HSE06 + one-dimensional multiphonon theory run on zinc-blende carborundum, Fe_Si, net spin 3 μB at charge +1 and 4 μB at charge 0 (remark: from an extrapolated curve; other routes probably dominate; such values missed their lab check badly, and real capture can be far faster) finished: direct multiphonon capture cross-section at 300 K (electron capture at charge +1) = 3.4e-22 cm², direct multiphonon capture cross-section at 150 K (electron capture at charge +1) = 2.9e-22 cm², direct multiphonon capture cross-section at 450 K (electron capture at charge +1) = 8.4e-22 cm², direct multiphonon capture coefficient at 300 K (electron capture at charge +1) = 7e-15 cm³/s, activation energy of the capture cross-section near 300 K (electron capture at charge +1) = 0.04 eV
HSE06 + one-dimensional multiphonon theory run on zinc-blende GaAs in F-43m, Au on Ga's site, net spin 2 μB at charge 0 and 1 μB at charge -1 (remark: the spin is unsure; from an extrapolated curve; other routes probably dominate; such values missed their lab check badly, and real capture can be far faster) finished: direct multiphonon capture cross-section at 300 K (hole capture at charge -1) = 3.7e-16 cm², direct multiphonon capture cross-section at 150 K (hole capture at charge -1) = 2e-17 cm², direct multiphonon capture cross-section at 450 K (hole capture at charge -1) = 1.7e-15 cm², direct multiphonon capture coefficient at 300 K (hole capture at charge -1) = 5.7e-09 cm³/s, activation energy of the capture cross-section near 300 K (hole capture at charge -1) = 0.11 eV